crystal & symmetry & case & theory & remark & result & experiment \\
\hline
trigonal Se & P3221 & under uniaxial strain of -2.25% in the [11-20] direction & PBEsol+D3(BJ) & doubtful: it relaxed to a cell whose proportions differ from the given one's by over 8% & calculated band gap Eg 0.07 eV & unstrained Se (hexagonal (grey, metallic), P3121): band gap = 1.79 eV (300 K) \\
monoclinic AlIn3Sb4 & Pm & under uniaxial strain of +2% in the [100] direction & DFT (PBE) & - & maximum first-shell Al–neighbour separation r_max 2.765 Å; average Poisson strain -0.491 % & - \\
orthorhombic Pb3F5Br & Cmc21 & at 4.5 GPa & HSE06@PBE & - & calculated band gap Eg 4.46 eV & - \\
rhombohedral CoIr & R-3m & - & DFT-LDA & not the ground state & average volume per atom 12.1 Å³ per atom & - \\
rutile NiF2 & P42/mnm & - & r2SCAN meta-GGA & - & maximum local spin moment 1.716 μB & ordered moment = 2 μB (tetragonal, for Ni, 23 K) \\
trigonal TaSiC2 & P3m1 & - & PET-OMat-S (machine-learned potential) & without LO-TO splitting & highest Γ-point phonon frequency 695 cm⁻¹ & - \\
Sr2ZrTiO6 & I4/m & - & HSE06 hybrid DFT & - & calculated lowest direct bandgap 4.299 eV & - \\
rhombohedral Fe2BiLaO6 & R32 & ferromagnetic & LAK & - & mean density of states in a window of roughly ±0.2 eV centred on EF 0.219 states/eV per atom; spin polarization near the Fermi level -14.51 %; maximum local spin moment 4.100 μB & - \\
rhombohedral LiAsF6 & R-3 & - & DFT (PBEsol) & - & εs 5.5 & - \\
cubic PtNa2H6 & Fm-3m & +1% isotropic strain within the (001) plane & DFT (PBEsol) & - & εs 7.1 & - \\
BaPbTi2O6 & Pmm2 & -3% biaxial strain in the (100) plane & r2SCAN meta-GGA & doubtful: it relaxed to a cell whose proportions differ from the given one's by over 8% & electron effective mass 0.72 m0 & - \\
B1 ZnO & - & - & DFT-LDA & - & calculated band gap Eg 1.11 eV & ZnO (hexagonal): band gap = 3.3 eV (4 K, direct) \\